First-principles data

Formula & Symmetry & System & Functional & Remark & Result \\
\hline
rhombohedral In4NAs2Sb & R3m & uniaxial ε_[0001] = -3%, ε_⊥ = 0 & PET-OMat-S (machine-learned potential) & - & E_strain 8.344 meV/atom; axial stress under uniaxial loading (tensile positive) -3.270 GPa \\
Cs2RbAsF6 & Fm-3m & +2.4% biaxial strain in the (110) plane, other dimensions held & r2SCAN meta-GGA & - & E_strain 4.146 meV/atom; half-trace of the in-plane stress tensor (compression negative) 1.608 GPa \\
Li2CuSbS4 & Pc & +2% biaxial strain in the (001) plane, other dimensions held & CHGNet 0.3.0 (machine-learned potential) & - & E_strain 3.358 meV/atom; half-trace of the in-plane stress tensor (compression negative) 1.132 GPa \\
PtN2 & Pa-3 & +1.6% biaxial strain in the (001) plane, other dimensions held & DFT (PBEsol) & - & E_strain 11.64 meV/atom; half-trace of the in-plane stress tensor (compression negative) 12.82 GPa \\
orthorhombic Lu2Sc6SbAs7 & Imm2 & uniaxial strain ε = -1% along [010] & DFT (PBEsol) & - & E_strain 1.259 meV/atom; axial stress under uniaxial loading (tensile positive) -2.008 GPa \\
orthorhombic Zr3AlN & Cmcm & uniaxial strain ε = +3% along [001] & MACE-MPA-0 (machine-learned potential) & - & E_strain 8.839 meV/atom; axial stress under uniaxial loading (tensile positive) 5.380 GPa \\
Pb6SSe4Te & P3m1 & -2.4% biaxial strain in the (0001) plane & N12 & - & E_strain 8.169 meV/atom; half-trace of the in-plane stress tensor (compression negative) -1.796 GPa \\
tetragonal Ca2Cu6P5 & I4/mmm & -2.4% biaxial strain parallel to (001) & CHGNet 0.3.0 (machine-learned potential) & - & E_strain 4.906 meV/atom; half-trace of the in-plane stress tensor (compression negative) -1.998 GPa \\
orthorhombic HfScRu & Pmmm & uniaxial ε_[010] = +1.5%, ε_⊥ = 0 & MACE-MPA-0 (machine-learned potential) & - & E_strain 2.498 meV/atom; axial stress under uniaxial loading (tensile positive) 2.814 GPa \\
tetragonal RbKCdO2 & I4mm & +1.5% biaxial strain parallel to (001) & mBEEF & - & E_strain 1.068 meV/atom; half-trace of the in-plane stress tensor (compression negative) 0.591 GPa \\
cubic NpCo2 & Fd-3m & +1.5% biaxial strain parallel to (001) & DFT-LDA & doubtful & E_strain 4.076 meV/atom; half-trace of the in-plane stress tensor (compression negative) 3.291 GPa \\
tetragonal Fe5PtCoNi3 & P4mm & -0.8% biaxial strain parallel to (001) & MACE-MPA-0 (machine-learned potential) & - & E_strain 0.786 meV/atom; half-trace of the in-plane stress tensor (compression negative) -1.335 GPa \\
orthorhombic molybdenum trioxide (MoO3) & Cmcm & uniaxial strain ε = +1% along [010] & BEEF-vdW & doubtful: it relaxed to a cell whose proportions differ from the given one's by over 8% & E_strain -0.072 meV/atom; axial stress under uniaxial loading (tensile positive) 0.187 GPa \\
FeSi-type RuGe & - & uniaxial strain ε = -0.75% along [001] & PET-OMat-S (machine-learned potential) & - & E_strain 0.292 meV/atom; axial stress under uniaxial loading (tensile positive) -0.923 GPa \\
orthorhombic BiMoN3 & Ama2 & uniaxial strain ε = -1% along [100] & SevenNet-l3i5 (machine-learned potential) & - & E_strain 0.716 meV/atom; axial stress under uniaxial loading (tensile positive) -1.394 GPa \\
ZnSnGePAs & P1 & +1% biaxial strain in the (001) plane & PET-OMAD-S (machine-learned potential) & - & E_strain 1.427 meV/atom; half-trace of the in-plane stress tensor (compression negative) 1.071 GPa \\
rhombohedral Cd2Zn5Te7 & R3m & -0.5% biaxial strain parallel to (0001) & DFT (PBEsol) & - & E_strain 0.509 meV/atom; half-trace of the in-plane stress tensor (compression negative) -0.455 GPa \\
tetragonal C4H8I4Sn & P-421c & +0.5% biaxial strain parallel to (110) & MACE-MPA-0+D3(BJ) (machine-learned potential) & doubtful: it relaxed to a cell whose proportions differ from the given one's by over 8% & E_strain 0.056 meV/atom; half-trace of the in-plane stress tensor (compression negative) 0.089 GPa \\
Hf2CN4 & P-3m1 & +1% biaxial strain in the (0001) plane & HSE06 hybrid DFT & doubtful & E_strain 2.450 meV/atom \\
trigonal Cs2NaMnH6 & P-3m1 & +3% biaxial strain parallel to (0001) & MACE-MPA-0 (machine-learned potential) & - & E_strain 5.425 meV/atom; half-trace of the in-plane stress tensor (compression negative) 1.417 GPa \\
tetragonal RhAu8 & I4/mmm & uniaxial strain ε = -3% along [001] & PET-OMat-S (machine-learned potential) & - & E_strain 1.030 meV/atom; axial stress under uniaxial loading (tensile positive) -0.578 GPa \\
anti-rutile dititanium nitride & - & -2.4% biaxial strain parallel to (100) & SG4 & - & E_strain 14.90 meV/atom; half-trace of the in-plane stress tensor (compression negative) -8.215 GPa \\
M'-yttrium tantalate & - & [100]–[010] shear strain: +1.2% & r2SCAN meta-GGA & - & E_strain 0.410 meV/atom; shear stress σ_s 0.891 GPa \\
tetragonal SrAgAl3Ga3 & P4mm & under biaxial strain of -1.5% in the (100) plane, other dimensions fixed & PET-OMAD-S (machine-learned potential) & - & E_strain 4.238 meV/atom; half-trace of the in-plane stress tensor (compression negative) -2.394 GPa \\
TiPt7 & I4/mmm & +0.5% biaxial strain in the (001) plane & PET-OMat-S (machine-learned potential) & - & E_strain 0.538 meV/atom; half-trace of the in-plane stress tensor (compression negative) 1.113 GPa \\
rhombohedral Mo15Sn2Se19 & R-3c & under biaxial strain of -3% in the (0001) plane, other dimensions fixed & GFN1-xTB (tight binding) & - & E_strain 13.33 meV/atom; half-trace of the in-plane stress tensor (compression negative) -3.427 GPa \\
monoclinic Ca2TiSnPN3 & Pm & under biaxial strain of +2.4% in the (001) plane, other dimensions fixed & DFT (PBEsol) & - & E_strain 12.55 meV/atom; half-trace of the in-plane stress tensor (compression negative) 5.578 GPa \\
orthorhombic Ca3SiO & Imma & uniaxial ε_[100] = +2%, ε_⊥ = 0 & MACE-MPA-0+D3(BJ) (machine-learned potential) & - & E_strain 3.079 meV/atom; axial stress under uniaxial loading (tensile positive) 2.310 GPa \\
trigonal BeCd5Te6 & P3m1 & +2.4% biaxial strain parallel to (11-20) & PET-MAD-S 1.6 (machine-learned potential) & - & E_strain 7.756 meV/atom; half-trace of the in-plane stress tensor (compression negative) 1.527 GPa \\
La2FeRhGe4 & Amm2 & +1.5% biaxial strain in the (010) plane & DFT (PBEsol) & - & E_strain 4.587 meV/atom; half-trace of the in-plane stress tensor (compression negative) 2.608 GPa \\
orthorhombic IrCo6Ni5 & Cmmm & uniaxial strain ε = +1.5% along [001] & PET-OMat-S (machine-learned potential) & - & E_strain 1.424 meV/atom; axial stress under uniaxial loading (tensile positive) 2.714 GPa \\
3R beta-CuCNS & - & uniaxial strain ε = +0.8% along [11-20] & MACE-MPA-0 (machine-learned potential) & - & E_strain 0.085 meV/atom; axial stress under uniaxial loading (tensile positive) 0.190 GPa \\